Computed values

PET-MAD-S 1.6+D3(BJ) (machine-learned potential) run on rhombohedral TiSiC2 [R3m], +1% biaxial strain in the (0001) plane (remark: without LO-TO splitting) finished: highest optical phonon frequency at Γ = 789 1/cm
DFT (r2SCAN) run on NaTaN2 [R-3m] finished: cell parameter a = 3.124 Å, c = 16.88 Å, ρ = 8.098 g/cm3, nearest-neighbor distance averaged over all atoms = 2.205 Å; vs lab value: a = 3.139, c = 16.925 Å